Calculated properties

Q: What does DFT (r2SCAN) give for Nb₃Mo₂C (space group P2₁/m)?
A: The volumetric mass density is 8.85 g cm⁻³, the energy relative to the most stable decomposition products is 59 meV per atom, the E_coh per atom is 6.65 eV/atom and the density of states at the Fermi energy is 0.54 per eV per atom.

Task: estimate the DFT (r2SCAN) result for Li₃ScNi₂ (space group P6/mmm).
Answer: volumetric mass density 3.59 g cm⁻³, energy relative to the most stable decomposition products 276 meV per atom, E_coh per atom 2.98 eV/atom and density of states at the Fermi energy 0.48 per eV per atom